Calculated properties

[r²SCAN+rVV10, without spin-orbit coupling, over all directions] ZnTiNb2O8 (space group P2): mean electron effective mass = 3.51 m_e
[r2SCAN meta-GGA] Ruddlesden-Popper Ba2ZrO4 (space group I4/mmm): bulk modulus = 116 GPa
[r2SCAN meta-GGA] Hf4Cd2O(100) (space group C2/m): work function = 4.08 eV
[r2SCAN meta-GGA] La3Ni2O7 (space group Cmcm), (100) surface: ionization energy = 3.14 eV
[G0W0 from r²SCAN] BaLaMgRuO6 (space group I-4), start: r²SCAN: band gap by G0W0 from r2SCAN = 2.19 eV, least direct gap within one spin by G0W0 from r2SCAN = 2.37 eV, splitting of the conduction edge between the spins by G0W0 from r2SCAN = 0.00 eV, splitting of the valence edge between the spins by G0W0 from r2SCAN = 0.00 eV
[r2SCAN meta-GGA] Gd2ICl5 (space group Pm) (remark: the magnetic order is undecided): net magnetic moment = 1.75 μB/atom
[r2SCAN meta-GGA] SrGaAsO (space group P63mc): bulk modulus = 65 GPa
[r²SCAN+rVV10] CuBe2GaSe4 (space group I-4): bulk modulus = 78 GPa